Simulation summary

Compound & System & Functional & Theoretical electronic band gap of the thin slab prior to the step, with surface states included [eV] & Highest occupied level of the slab relative to the vacuum level before reaction [eV] & Lowest unoccupied orbital energy of the initial slab on the absolute vacuum scale [eV] \\
\hline
α-quartz SiO2(10-10) with 7.6 vicinal silanols per nm² & etch step (*O)Si(OH)3 + H2O(g) + H2O(g) → *OH + H2O(g) + Si(OH)4(g) (H2O breaking the last Si-O back bond, with a second H2O as the proton's relay; once the site has reacted with 2 H2O), 1.31 nm² cell & HSE06-D3(BJ)//r²SCAN+rVV10 & 7.48 & -8.95 & -1.46 \\